gas-phase dissociation ZnCl(OEt)⁻ → ZnCl⁻ + OEt by ωB97M-V//ωB97X-D3(BJ) (remark: not checked against measurements; a structure keeps a stray imaginary mode) → energy change on dissociation at 0 K 2.07 eV
the gas-phase dissociation Mo(CO)3(PF3)⁺ → Mo(CO)2(PF3) + CO⁺ by ωB97M-V//ωB97X-D3(BJ) (remark: not checked against measurements; far from the other functionals) → energy change on dissociation at 0 K 7.86 eV
gas-phase dissociation Co(CO)(NO)(CNMe)⁺ → Co(CO)(CNMe) + NO⁺, CNMe: methyl isocyanide by ωB97M-V//ωB97X-D3(BJ) (remark: not checked against measurements; the double hybrid and the other functionals disagree; spin-contaminated) → energy change on dissociation at 0 K 4.50 eV
gas-phase dissociation CH2FCH=CH2⁺ → allyl + F⁺, parent molecule: 3-fluoropropene, allyl: allyl radical by ωB97M-V//ωB97X-D3(BJ) (remark: not checked against measurements) → energy change on dissociation at 0 K 11.81 eV
I atom loss from gas-phase SiF3I⁻ to give SiF3⁻ by ωB97M-V//ωB97X-D3(BJ) (remark: not checked against measurements) → energy change on dissociation at 0 K 1.57 eV
gas-phase dissociation GeMe3(SiCl3)⁻ → GeMe2(SiCl3) + CH3⁻ by ωB97M-V//ωB97X-D3(BJ) (remark: not checked against measurements) → energy change on dissociation at 0 K 3.75 eV
O atom loss from gas-phase RuOCl2⁻ to give RuCl2⁻ by ωB97M-V//ωB97X-D3(BJ) (remark: not checked against measurements; unsure, as CCSD(T) disagrees) → energy change on dissociation at 0 K 4.40 eV
gas-phase dissociation Mo(CO)3(PMe3)⁻ → Mo(CO)2(PMe3)⁻ + CO by ωB97M-V//ωB97X-D3(BJ) (remark: not checked against measurements) → energy change on dissociation at 0 K 1.98 eV
gas-phase dissociation MoO2EtCl⁺ → MoO2Cl⁺ + C2H5 by ωB97M-V//ωB97X-D3(BJ) (remark: not checked against measurements) → energy change on dissociation at 0 K 2.30 eV
gas-phase dissociation Hf(NMe2)⁺ → Hf⁺ + NMe2 by ωB97M-V//ωB97X-D3(BJ) (remark: not checked against measurements; spin-contaminated; an atom's spin-orbit lowering may be too small) → energy change on dissociation at 0 K 4.43 eV
gas-phase reaction SF3Br⁻ → SF2Br + F⁻ by ωB97M-V//ωB97X-D3(BJ) (remark: not checked against measurements) → energy change on dissociation at 0 K 2.90 eV
gas-phase dissociation Si(nPr)Cl2⁻ → Si(nPr)Cl + Cl⁻ by ωB97M-V//ωB97X-D3(BJ) (remark: not checked against measurements) → energy change on dissociation at 0 K 2.01 eV
the gas-phase dissociation Si(nBu)Cl3⁻ → Si(nBu)Cl2 + Cl⁻ by ωB97M-V//ωB97X-D3(BJ) (remark: not checked against measurements) → energy change on dissociation at 0 K 1.56 eV
gas-phase dissociation GeH(vinyl)⁻ → GeH⁻ + C2H3 by ωB97M-V//ωB97X-D3(BJ) (remark: not checked against measurements) → energy change on dissociation at 0 K 3.01 eV
gas-phase dissociation Ir(EtCp)⁺ → Ir + EtCp⁺ by ωB97M-V//ωB97X-D3(BJ) (remark: not checked against measurements; includes a large, rough spin-orbit shift; a ground state's spin is unsure) → energy change on dissociation at 0 K 4.64 eV
reaction CO⁺(g) → C⁺(g) + O(g) by ωB97M-V//ωB97X-D3(BJ) (remark: not checked against measurements) → energy change on dissociation at 0 K 8.22 eV